With transition-state theory on RPBE with PBEsol's prefactor, we obtain for the Ru monomer at an A step (square microfacet) on Ru(0001), with Si at every third edge site (remark: the same calculation in r2SCAN+rVV10 missed its lab check on barriers; functionals disagree on its spin; the added element's arrangement is assumed) a Γ_hop per path for step descent at 25 °C of 6.8 s⁻¹, a Γ_hop per path for step descent at 100 °C of 1400 s⁻¹, a Γ_hop per path for step descent at 250 °C of 660000 s⁻¹ and a Γ_hop per path for step descent at 400 °C of 1.9e+07 s⁻¹.
Calculations on an isolated In adatom at a close-packed step edge of Pt(100) with transition-state theory on RPBE with r2SCAN+rVV10's prefactor (remark: the same calculation in r2SCAN+rVV10 missed its lab check on barriers) yield a Γ_hop per path for step descent at 25 °C of 44000 s⁻¹, a Γ_hop per path for step descent at 100 °C of 1.7e+06 s⁻¹, a Γ_hop per path for step descent at 250 °C of 1.1e+08 s⁻¹ and a Γ_hop per path for step descent at 400 °C of 1.1e+09 s⁻¹.
Calculations on a single iron adatom at the B-type step edge, with its triangular microfacet, on iridium (111) with transition-state theory on RPBE with r2SCAN+rVV10's prefactor (remark: the same calculation in r2SCAN+rVV10 missed its lab check on barriers) yield a Γ_hop per path for step descent at 25 °C of 650000 s⁻¹, a Γ_hop per path for step descent at 100 °C of 1.4e+07 s⁻¹, a Γ_hop per path for step descent at 250 °C of 4.5e+08 s⁻¹ and a Γ_hop per path for step descent at 400 °C of 3.1e+09 s⁻¹.
With transition-state theory on PBEsol, we obtain for a single indium adatom at the B-type step edge, with its triangular microfacet, on hafnium (0001) (remark: the same calculation in r2SCAN+rVV10 missed its lab check on barriers) a Γ_hop per path for step descent at 25 °C of 0.036 s⁻¹, a Γ_hop per path for step descent at 100 °C of 20 s⁻¹, a Γ_hop per path for step descent at 250 °C of 27000 s⁻¹ and a Γ_hop per path for step descent at 400 °C of 1.5e+06 s⁻¹.
Calculations on a single Al adatom at an A step (with a square microfacet) of Ti(0001) with transition-state theory on r2SCAN+rVV10 with PBEsol's prefactor (remark: this method missed its lab check on barriers) yield a Γ_hop per path for step descent at 25 °C of 1.6e-06 s⁻¹, a Γ_hop per path for step descent at 100 °C of 0.0089 s⁻¹, a Γ_hop per path for step descent at 250 °C of 170 s⁻¹ and a Γ_hop per path for step descent at 400 °C of 39000 s⁻¹.
With transition-state theory on PBEsol with r2SCAN+rVV10's prefactor, we obtain for one adsorbed Mg atom at a B-type step (triangular, {111}-like step face) on Mg(0001) (remark: the same calculation in r2SCAN+rVV10 missed its lab check on barriers; only a scale, as the barrier is under 3 kT) a Γ_hop per path for step descent at 250 °C of 1.1e+11 s⁻¹ and a Γ_hop per path for step descent at 400 °C of 2.2e+11 s⁻¹.
Calculations on an isolated Al adatom at a close-packed step edge of Ta(110) with transition-state theory on r2SCAN+rVV10 with PBEsol's prefactor (remark: this method missed its lab check on barriers; the program warned about an electronic state; the slab's magnetism may be an artefact) yield a Γ_hop per path for step descent at 25 °C of 3.9e-05 s⁻¹, a Γ_hop per path for step descent at 100 °C of 0.11 s⁻¹, a Γ_hop per path for step descent at 250 °C of 900 s⁻¹ and a Γ_hop per path for step descent at 400 °C of 130000 s⁻¹.
Calculations on an isolated Ru adatom at a close-packed step edge of Pd(100) with transition-state theory on RPBE with PBEsol's prefactor (remark: the same calculation in r2SCAN+rVV10 missed its lab check on barriers; the adatom is metastable, as it's lower once it enters or rearranges the surface; the slab's magnetism may be an artefact) yield a Γ_hop per path for step descent at 25 °C of 1e-09 s⁻¹, a Γ_hop per path for step descent at 100 °C of 2.1e-05 s⁻¹, a Γ_hop per path for step descent at 250 °C of 1.8 s⁻¹ and a Γ_hop per path for step descent at 400 °C of 970 s⁻¹.
Calculations on an isolated Co adatom at a close-packed step edge of Mo(110) with transition-state theory on PBEsol with r2SCAN+rVV10's prefactor (remark: the same calculation in r2SCAN+rVV10 missed its lab check on barriers; functionals disagree on its spin) yield a Γ_hop per path for step descent at 25 °C of 8.4e-07 s⁻¹, a Γ_hop per path for step descent at 100 °C of 0.0045 s⁻¹, a Γ_hop per path for step descent at 250 °C of 80 s⁻¹ and a Γ_hop per path for step descent at 400 °C of 18000 s⁻¹.
Calculations on a single Al adatom at an A step (with a square microfacet), with Sb in every second site of its edge, of Al(111) with transition-state theory on r2SCAN+rVV10 (remark: this method missed its lab check on barriers; the adatom is metastable, as it's lower once it enters or rearranges the surface; the added element's arrangement is assumed) yield a Γ_hop per path for step descent at 25 °C of 72000 s⁻¹, a Γ_hop per path for step descent at 100 °C of 2.4e+06 s⁻¹, a Γ_hop per path for step descent at 250 °C of 1.4e+08 s⁻¹ and a Γ_hop per path for step descent at 400 °C of 1.3e+09 s⁻¹.
With transition-state theory on r2SCAN+rVV10 with PBEsol's prefactor, we obtain for a single tin adatom at the B-type step edge, with its triangular microfacet, on rhodium (111) (remark: this method missed its lab check on barriers; the slab's magnetism may be an artefact) a Γ_hop per path for step descent at 25 °C of 430 s⁻¹, a Γ_hop per path for step descent at 100 °C of 34000 s⁻¹, a Γ_hop per path for step descent at 250 °C of 5.1e+06 s⁻¹ and a Γ_hop per path for step descent at 400 °C of 8.1e+07 s⁻¹.
Calculations on a single nickel adatom at the B-type step edge, with its triangular microfacet, on silver (111) with transition-state theory on r2SCAN+rVV10 (remark: this method missed its lab check on barriers) yield a Γ_hop per path for step descent at 25 °C of 180000 s⁻¹, a Γ_hop per path for step descent at 100 °C of 4.8e+06 s⁻¹, a Γ_hop per path for step descent at 250 °C of 2e+08 s⁻¹ and a Γ_hop per path for step descent at 400 °C of 1.6e+09 s⁻¹.